First-principles data

| Compound | System | Method | Remark | ⁷¹Ga C_Q [MHz] |
|---|---|---|---|---|
| amorphous-phase InGaZnO₄ | Ga atom (bonded to 4 O; 3.71 Å from the defect) at an O vacancy holding one H (charge +1; as H on metal; the missing O was bonded to 3 In and 1 Ga; nearest metals Ga at 1.9 Å, In at 2.2 Å, In at 2.4 Å, In at 2.6 Å and Ga at 3.6 Å) | HSE06 on r2SCAN geometries | such values missed their lab check; a learned potential made the glass | 17.0 |